Calculated properties

formula	method	remark	result
Ni$_{3}$Mg–amorphous alumina interface	r²SCAN with HSE06 band edges	a learned potential made the glass; doubtful	hole barrier 4.73 eV
Ir$_{2}$Si (010) (Pnma)/molybdenum disulfide (0001) (P6$_{3}$/mmc) junction	r²SCAN+rVV10	this method failed a lab check: work of separation	work of separation 1.34 J/m²
Ga$_{0.625}$Al$_{0.375}$As/In$_{0.125}$Ga$_{0.875}$As$_{0.75}$P$_{0.25}$, strained to AlAs (110)	HSE06+SOC	-	electron barrier from the first layer into the second -0.304 eV; hole barrier from the first layer into the second -0.135 eV; calculated first layer's gap 1.781 eV; calculated second layer's gap 1.341 eV
AlGaAs$_{2}$ (100) (P$\bar{4}$m2) [zincblende (110)]/zinc tin phosphide (110) (I$\bar{4}$2d) heterojunction	HSE	not checked against measurements	valence offset (film less substrate) 0.10 eV; conduction offset (film less substrate) 0.14 eV